Relaxed structures from a DFT study of WCp2H2 adsorbed on bare Cu(111)

They can include metastable forms and reference structures, such as a clean host or a free molecule. Learned potentials proposed many of the starting structures, and made any amorphous part.

A slab (C10Cu64H12W), relaxed in r2SCAN+rVV10 with the first 32 atoms held:
87
Lattice="10.07 0 0 -5.035 8.7209 0 0 0 27" pbc="T T F"
Cu 0 1.454 5
Cu 2.518 1.454 5
Cu 5.035 1.454 5
Cu 7.553 1.454 5
Cu -1.259 3.634 5
Cu 1.259 3.634 5
Cu 3.776 3.634 5
Cu 6.294 3.634 5
Cu -2.518 5.814 5
Cu 0 5.814 5
Cu 2.518 5.814 5
Cu 5.035 5.814 5
Cu -3.776 7.994 5
Cu -1.259 7.994 5
Cu 1.259 7.994 5
Cu 3.776 7.994 5
Cu 1.259 0.727 7.056
Cu 3.776 0.727 7.056
Cu 6.294 0.727 7.056
Cu 8.811 0.727 7.056
Cu 0 2.907 7.056
Cu 2.518 2.907 7.056
Cu 5.035 2.907 7.056
Cu 7.553 2.907 7.056
Cu -1.259 5.087 7.056
Cu 1.259 5.087 7.056
Cu 3.776 5.087 7.056
Cu 6.294 5.087 7.056
Cu -2.518 7.267 7.056
Cu 0 7.267 7.056
Cu 2.518 7.267 7.056
Cu 5.035 7.267 7.056
Cu 2.481 0.017 9.081
Cu 5.005 0.023 9.095
Cu 7.516 0.021 9.099
Cu 10.027 0.021 9.084
Cu 1.22 2.198 9.079
Cu 3.743 2.2 9.091
Cu 6.259 2.195 9.095
Cu 8.773 2.227 9.133
Cu -0.059 4.395 9.148
Cu 2.483 4.385 9.079
Cu 5.003 4.384 9.081
Cu 7.533 4.368 9.115
Cu -1.275 6.555 9.115
Cu 1.199 6.552 9.132
Cu 3.736 6.568 9.083
Cu 6.255 6.563 9.077
Cu -0.041 1.462 11.105
Cu 2.48 1.471 11.112
Cu 4.99 1.481 11.138
Cu 7.503 1.477 11.139
Cu 1.239 3.645 11.063
Cu 6.234 3.649 11.101
Cu 3.742 3.658 11.113
Cu 2.489 5.845 11.101
Cu 4.984 5.842 11.108
Cu -2.579 5.85 11.064
Cu -3.826 8.025 11.108
Cu -1.302 8.04 11.104
Cu 1.215 8.027 11.139
Cu 3.732 8.019 11.133
Cu -1.301 3.661 11.312
Cu -0.046 5.84 11.313
H -1.264 3.692 13.123
H -0.083 5.841 13.124
H 0.965 2.398 13.311
H 6.499 4.831 13.337
H -2.288 7.168 13.331
H 2.234 4.742 13.363
C 0.967 3.093 14.142
C 1.638 4.334 14.17
C -2.979 5.223 14.155
C -2.301 6.46 14.152
W -0.675 4.767 14.402
C 0.256 2.924 15.36
C 7.348 4.559 15.383
C 1.364 4.978 15.404
C -1.601 6.606 15.378
H -0.304 2.049 15.648
H 6.926 3.617 15.691
H 1.774 5.921 15.728
H -1.034 7.471 15.682
C 0.533 4.084 16.16
C -1.892 5.437 16.158
H 0.23 4.225 17.182
H -1.599 5.279 17.181
